1. Ta2W2Se5Te3 (space group P1), neutral Se vacancy (site 4 of 5), 24-atom cell: optB88-vdW N(E) within ~0.4 eV of E$_{F}$ 0.397 states/eV per atom
2. BaCaZn2Ge2 (space group P-3m1): DFT-PBEsol wavenumber of the lowest-lying optical phonon at the Brillouin zone centre (negative if imaginary) 59.27 1/cm
3. SnS$_{2}$ (space group #141), Se at the Sn position, 1 in 8: evGW0@r²SCAN calculated maximum bandgap in the neighbourhood of the Fermi energy 1.776 eV, calculated HOMO-LUMO gap 1.776 eV; vs experiment: undoped SnS2 (phase not stated): band gap = 2.18 eV (bulk)
4. CaFeCoC2 (space group I-4m2), Cd substituting for Ca, 1 in 5: DFT-r2SCAN N(E) within ~0.4 eV of E$_{F}$ 0.389 states/eV per atom